Computed values

According to strained cells' stresses (r²SCAN), sulvanite-type copper tantalum selenide (temperature: 900, bands: hse06, carriers: electrons, doping: 19) has a longitudinal elastic stiffness given to AMSET of 70 GPa.
At the strained cells' stresses (r²SCAN+rVV10) level, Sb2Te2S (R3m, rhombohedral) (temperature: 300, bands: hse06, carriers: holes, doping: 19) shows a longitudinal elastic stiffness given to AMSET of 49 GPa.
At the strained cells' stresses (r²SCAN+rVV10) level, antimony telluride (Pnma, orthorhombic) (temperature: 600, carriers: electrons, doping: 19) shows a longitudinal elastic stiffness given to AMSET of 40 GPa.
At the strained cells' stresses (r²SCAN) level, BiZnSb (P4_12_12, tetragonal) (temperature: 600, bands: hse06, carriers: electrons, doping: 19) shows a longitudinal elastic stiffness given to AMSET of 65 GPa.
According to strained cells' stresses (r²SCAN+rVV10), Cu3Au3Ta2Te8 (R3m) (temperature: 900, bands: hse06, carriers: electrons, doping: 19) has a longitudinal elastic stiffness given to AMSET of 63 GPa.
At the strained cells' stresses (r²SCAN+rVV10) level, rock salt lead telluride (Fm-3m, cubic) shows a longitudinal elastic stiffness given to AMSET of 81 GPa.
At the strained cells' stresses (r²SCAN) level, WYRaRbO6 (F-43m, cubic) (temperature: 900, bands: hse06, carriers: electrons, doping: 19) shows a longitudinal elastic stiffness given to AMSET of 256 GPa.
According to strained cells' stresses (r²SCAN+rVV10), ZnCdAs4 (F222, orthorhombic) (temperature: 600, bands: hse06, carriers: electrons, doping: 19) has a longitudinal elastic stiffness given to AMSET of 88 GPa.
According to strained cells' stresses (r²SCAN), ScYTe2Se2 (P2_1/c, monoclinic) (temperature: 600, bands: hse06, carriers: electrons, doping: 19) has a longitudinal elastic stiffness given to AMSET of 68 GPa.
According to strained cells' stresses (r²SCAN), Zn2GaSbO6 (R3) (temperature: 300, bands: hse06, carriers: electrons, doping: 19) has a longitudinal elastic stiffness given to AMSET of 321 GPa.
At the strained cells' stresses (r²SCAN+rVV10) level, AuAgSb2Te2 (Cc, monoclinic) (temperature: 300, bands: hse06, carriers: holes, doping: 19) shows a longitudinal elastic stiffness given to AMSET of 63 GPa.
At the strained cells' stresses (r²SCAN+rVV10) level, Sn2ZrSe4 (C2/m, monoclinic) shows a longitudinal elastic stiffness given to AMSET of 33 GPa.